{"formula": "Sn4Au3Ba2As", "sg": "P-4m2, #115", "xc": "DFT-r2SCAN", "B0 [GPa]": 62}
{"formula": "HgBe3S3Se", "sg": "Pmm2", "xc": "DFT-PBEsol", "B0 [GPa]": 82}
{"formula": "CuSr2LiO4", "sg": "P4/mmm, #123", "xc": "N12", "B0 [GPa]": 102}
{"formula": "Ga4MgCa", "sg": "P6/mmm, #191", "xc": "PET-OMAD-S (machine-learned potential)", "B0 [GPa]": 48}
{"formula": "C14H4I6N4", "sg": "P-1", "xc": "PET-MAD-S 1.6+D3(BJ) (machine-learned potential)", "B0 [GPa]": 10}
{"formula": "SnZr2C", "sg": "P6_3/mmc, #194", "case": "same cell size and shape as Zr2GeC", "xc": "MACE-MPA-0 (machine-learned potential)", "B0 [GPa]": 247}
{"formula": "Hf4C3Se", "sg": "Cmmm, #65", "xc": "MACE-MPA-0 (machine-learned potential)", "B0 [GPa]": 219}
{"formula": "WMnSrO6", "sg": "P312, #149", "xc": "DFT-PBEsol", "B0 [GPa]": 107}
{"formula": "Fe4V3TiTa4", "sg": "P2/m, #10", "xc": "PET-OMat-S (machine-learned potential)", "B0 [GPa]": 191}
{"formula": "SnRh4Sc2Ge", "sg": "P4/nmm, #129", "xc": "DFT-r2SCAN", "B0 [GPa]": 178}
{"formula": "AlTaZr", "sg": "P6_3/mmc, #194", "xc": "PET-OMAD-S (machine-learned potential)", "B0 [GPa]": 129}
{"formula": "PbPdZr", "sg": "F-43m, #216", "case": "same cell size and shape as TiPdPb", "xc": "DFT-HSE06", "B0 [GPa]": 177}
{"formula": "Ni3BaSi", "sg": "P4/nmm, #129", "xc": "DFT-PBEsol", "B0 [GPa]": 97}
{"formula": "NiCoPtSi6", "sg": "Imm2, #44", "xc": "MACE-MPA-0 (machine-learned potential)", "B0 [GPa]": 154}
{"formula": "Ta2Li2SeTe3", "sg": "P3m1, #156", "xc": "MACE-MPA-0 (machine-learned potential)", "B0 [GPa]": 56}
{"formula": "InIr4Sr2Ge3", "sg": "P-4m2, #115", "xc": "PET-OMat-S (machine-learned potential)", "B0 [GPa]": 114}
{"formula": "AlCdZr2", "sg": "P4/mmm, #123", "xc": "DFT-r2SCAN", "B0 [GPa]": 98}
{"formula": "Al5In2As4Sb3", "sg": "R3m, #160", "xc": "PET-OMat-S (machine-learned potential)", "B0 [GPa]": 52}
{"formula": "Ga6Zn6Fe", "sg": "C2/m, #12", "xc": "MACE-MPA-0 (machine-learned potential)", "remark": "doubtful: it relaxed to a cell whose proportions differ from the given one's by over 8%", "B0 [GPa]": 64}
{"formula": "AlGaIn2P4", "sg": "P3m1, #156", "xc": "r2SCAN+D3(BJ)", "B0 [GPa]": 81}
{"formula": "IrLa6O12", "sg": "R-3, #148", "xc": "SevenNet-l3i5+D3(BJ) (machine-learned potential)", "B0 [GPa]": 120}
{"formula": "VSiP", "sg": "P4/nmm, #129", "xc": "GAM", "B0 [GPa]": 200}
{"formula": "VAu3", "sg": "Pm-3m", "case": "on the lattice of VRh3", "xc": "DFT-r2SCAN", "B0 [GPa]": 460}
{"formula": "Y3ScGeBiSe2", "sg": "Pm", "xc": "PET-OMat-S (machine-learned potential)", "B0 [GPa]": 63}